At the r2SCAN meta-GGA level, ScZr4TiSi4 (scandium zirconium titanium silicide) (space group P4/m) shows a field gradient Vzz (Si) of 2.16 ×10²¹ V/m² and a field gradient's asymmetry (Si) of 0.16. At the r2SCAN meta-GGA level, Nb8V2W (space group C2/m) shows a volume of 17.1 Å³ per atom. At the r2SCAN meta-GGA level, gallium orthoarsenate (GaAsO4) (space group I4_1md) shows an electrons per atom (filled shells, Ga 4s) of 0.5, a band centre from the valence band top (filled shells, Ga 4s) of -6.77 eV, an electrons per atom (filled shells, Ga 4p) of 0.7, a band centre from the valence band top (filled shells, Ga 4p) of -4.54 eV, an electrons per atom (filled shells, As 4s) of 0.7 and a band centre from the valence band top (filled shells, As 4s) of -10.22 eV. According to r2SCAN meta-GGA, Ba3Ti4Ta4O21 (barium titanium tantalum oxide) (space group C2/c) has a formation energy of -3.33 eV per atom. At the r2SCAN shifted to the HSE06 gap level, ErCdNpO6 (erbium cadmium neptunium oxide) (space group P4_2nm) (remark: 4f levels left out) shows an onset of direct absorption at 1 per μm of 3.04 eV, a calculated onset above band gap of 0.10 eV, an onset of direct absorption at 10 per μm of 3.88 eV, a direct absorption at 589 nm of 0.00 per μm and an efficiency of an ideal solar cell 0.5 μm thick by direct absorption of 3.9 %. At the r2SCAN meta-GGA level, intermetallic Nb2PdPt3 (space group Pmm2) shows a wavelength (dip in reflectance) of 480 nm and a reflectance (dip in reflectance) of 52 %. At the r2SCAN meta-GGA level, Mg3PuN4 (magnesium plutonium nitride) (space group P2/c) shows a mean electron effective mass of 1.90 electron masses. According to r2SCAN+rVV10, TaP4S5Cl5 (space group P-1) has an elastic constant (C44) of 9.0 GPa, an elastic constant (C55) of 5.9 GPa, an elastic constant (C66) of 4.0 GPa, an elastic constant (C14) of 0.7 GPa, an elastic constant (C15) of 1.3 GPa and an elastic constant (C16) of -1.8 GPa. According to r2SCAN+U, Mn6O11F (space group P1) has a volume of 9.5 Å³ per atom. According to r2SCAN+rVV10, BaAuSn2As (barium gold tin arsenide) (space group Cmcm) has a unscreened plasma energy of free electrons of 3.09 eV, a least unscreened plasma energy over polarisations of 3.02 eV, a lowest plasmon of 11.75 eV, a plasmonic quality −ε1/ε2 at 633 nm of 0.02, a sunlight absorbed by an opaque piece of 43 % and a daylight through a 10 nm film of 26 %. According to r2SCAN+rVV10, K2RhBr2Cl4 (space group I4/mmm) has an interband ε2 (0.5 eV) of 0.59, an interband ε2 (0.75 eV) of 0.66, an interband ε2 (1 eV) of 0.46, an interband ε2 (1.25 eV) of 0.29, an interband ε2 (1.5 eV) of 0.25 and an interband ε2 (2 eV) of 0.25. At the r2SCAN meta-GGA level, TiCrAs2 (titanium chromium arsenide) (space group P-3m1) shows a field gradient Vzz (Ti) of -3.31 ×10²¹ V/m², a field gradient's asymmetry (Ti) of 0.14, a quadrupole coupling size (Ti) of 19.8 MHz, a highest NQR line (Ti) of 4.22 MHz, a field gradient Vzz (Cr) of -1.98 ×10²¹ V/m² and a field gradient's asymmetry (Cr) of 0.49. At the r2SCAN+rVV10 level, Rb3SnBiSb2 (rubidium tin bismuth antimonide) (space group Cm) shows a nearest neighbours (Sb–Sb) of 2.90 Å, a nearest neighbours (Sn–Sb) of 2.92 Å, a nearest neighbours (Sn–Bi) of 2.95 Å, a nearest neighbours (Rb–Sn) of 3.67 Å and a nearest neighbours (Rb–Bi) of 3.74 Å. According to r2SCAN meta-GGA, intermetallic Ca2Ni3Sn (space group R-3m) has a formation energy of -0.25 eV per atom. At the r2SCAN meta-GGA level, the 121Sb Mössbauer spectrum of Sr2Pt4GeSb3 (space group P-4m2) shows a mean isomer shift against InSb of 1.39 mm/s. According to r2SCAN meta-GGA, Rb2TlCd2F7 (rubidium thallium cadmium fluoride) (space group I4/mmm) has a field gradient Vzz (Cd) of -1.81 ×10²¹ V/m² and a field gradient's asymmetry (Cd) of 0.00. According to r2SCAN meta-GGA, BiPdSe (bismuth palladium selenide) (space group P3m1) has a permittivity at 633 nm (ε1) of -5.5 and a permittivity at 633 nm (ε2) of 33. According to r2SCAN meta-GGA, intermetallic FePd12Ga3 (space group P4/mmm) has a states at the Fermi level per eV per atom of its element (Fe 3d) of 0.46, a states at the Fermi level per eV per atom of its element (Pd 4d) of 0.76, a states at the Fermi level per eV per atom of its element (Ga 4s) of 0.18 and a states at the Fermi level per eV per atom of its element (Ga 4p) of 0.16. According to r2SCAN meta-GGA, intermetallic La8RuIr2Pt (space group P2/m) has a field gradient Vzz (Ru) of -6.91 ×10²¹ V/m², a field gradient's asymmetry (Ru) of 0.41, a quadrupole coupling size (Ru) of 76.8 MHz and a highest NQR line (Ru) of 22.4 MHz. At the r2SCAN + spin-orbit coupling level, Al2Sn2S5 (aluminum tin sulfide) (space group Pna2_1) shows a valence spin splitting of 1 meV and a conduction spin splitting of 38 meV. At the r2SCAN meta-GGA level, intermetallic V12Ga3Sn (space group Pmmm) shows a volume of 14.2 Å³ per atom. According to r2SCAN+rVV10, C6H6CdN10O2S (space group P-1) has a shear modulus of 6.4 GPa, a Young's modulus of 16.9 GPa, a Poisson ratio of 0.33, a density of 2.12 g/cm³, a hydrostatic bulk modulus of 15.4 GPa and a universal anisotropy index of 1.7. According to r2SCAN meta-GGA, BiAlO3 (bismuth aluminum oxide) (space group I4/mcm) has a mean Bader basin volume (Bi) of 15.7 Å³, a mean Bader basin volume (Al) of 3.1 Å³ and a mean Bader basin volume (O) of 11.6 Å³. According to r2SCAN meta-GGA, Ag6SnSb (silver tin antimonide) (space group Pmm2) has an interband ε2 (0.5 eV) of 65, an interband ε2 (0.75 eV) of 44, an interband ε2 (1 eV) of 29, an interband ε2 (1.25 eV) of 27, an interband ε2 (1.5 eV) of 30 and an interband ε2 (2 eV) of 30.